{"formula": "LiSbTe2", "sg": "R-3m, #166", "case": "(11-20) surface plane, slab thickness = 4.3 Å", "xc": "PBE+D3(BJ)", "ionization potential [eV]": 4.38}
{"formula": "CdO", "sg": "F-43m, #216", "case": "(110) surface plane, slab thickness = 7.2 Å", "xc": "rSCAN", "ionization potential [eV]": 5.93}
{"formula": "Ruddlesden–Popper Cs2CdCl4", "case": "(100) surface plane, slab thickness = 10.8 Å", "xc": "HSE", "ionization potential [eV]": 6.82}
{"formula": "HfZrSeSO4", "case": "2D slab", "xc": "GGA-PBE", "remark": "doubtful", "ionization potential [eV]": 5.08}
{"formula": "InGaZnO4", "sg": "R3m, #160", "case": "(11-20) surface plane, slab thickness = 5.0 Å", "xc": "r²SCAN+rVV10", "ionization potential [eV]": 5.96}
{"formula": "MoSSe", "sg": "P63mc, #186", "case": "2D slab, N = 2 layers", "xc": "LDA", "remark": "doubtful", "ionization potential [eV]": 6.05}
{"formula": "Bi2Sb2SeTe5", "sg": "Pm, #6", "case": "2D slab, N = 2 layers", "xc": "vdW-DF-cx", "remark": "doubtful", "ionization potential [eV]": 5.16}
{"formula": "RbKBrI", "sg": "P4/mmm", "case": "(110) surface, 7.1 Å film", "xc": "GGA-PBE", "ionization potential [eV]": 5.80}
{"formula": "Al2SeS", "sg": "P63mc", "case": "sheet, 3 layers", "xc": "r²SCAN+rVV10", "remark": "doubtful", "ionization potential [eV]": 5.89}
{"formula": "AgCl", "case": "(001) film, about 11 Å thick, with Cu for the outermost Ag", "xc": "HSE", "ionization potential [eV]": 6.51}
{"formula": "NaAgO", "sg": "F-43m, #216", "case": "(110) surface plane, slab thickness = 8.1 Å", "xc": "GGA-PBE", "ionization potential [eV]": 3.50}
{"formula": "WS2", "case": "neutral antisite S on the W sublattice in a sheet, calculated in a cell of 36 atoms", "xc": "HSE", "ionization potential [eV]": 5.57}
{"formula": "LiGaS2", "sg": "Pna21", "case": "(110) surface, 10.1 Å film", "xc": "GGA-PBEsol", "ionization potential [eV]": 5.24}
{"formula": "Ga3AlP2As2", "sg": "Cm, #8", "case": "(010) surface plane, slab thickness = 6.0 Å", "xc": "PBEsol+D3", "ionization potential [eV]": 5.27}
{"formula": "In2GaAl3P3As3", "sg": "Cm, #8", "case": "(010) surface plane, slab thickness = 12.1 Å", "xc": "GGA-PBEsol", "ionization potential [eV]": 5.25}
{"formula": "O3-NaCoO2", "case": "(11-20) surface plane, slab thickness = 10.1 Å", "xc": "r²SCAN+rVV10", "ionization potential [eV]": 3.68}
{"formula": "BiSbS3", "sg": "R3m, #160", "case": "2D slab, N = 2 layers", "xc": "LDA", "remark": "doubtful", "ionization potential [eV]": 6.11}
{"formula": "LuYO3", "sg": "P3m1, #156", "case": "(11-20) surface plane, slab thickness = 3.6 Å", "xc": "BLYP", "ionization potential [eV]": 4.58}
{"formula": "SbPO4", "sg": "P21/m, #11", "case": "2D slab, N = 2 layers", "xc": "LDA", "ionization potential [eV]": 6.65}
{"formula": "HfSiC2", "sg": "R3m", "case": "(11-20) surface, 9.8 Å film", "xc": "GGA-PBE", "ionization potential [eV]": 3.72}
{"formula": "BiSbSeTe2", "sg": "R3m", "case": "sheet, 3 layers", "xc": "PBE+D3(BJ)", "remark": "doubtful", "ionization potential [eV]": 4.73}
{"formula": "rock-salt RbH", "case": "(110) surface plane, slab thickness = 8.4 Å", "xc": "HSE06@PBE", "ionization potential [eV]": 3.86}
{"formula": "Si3N4", "case": "(0001)-cut slab, about 7 Å thick, with antimony in place of the outermost nitrogen", "xc": "HSE06@PBE", "ionization potential [eV]": 5.71}
{"formula": "ScInN2", "case": "(110) film, about 9 Å thick ({100} on the underlying cubic axes), with Al for the outermost Sc", "xc": "GGA-PBEsol", "ionization potential [eV]": 4.36}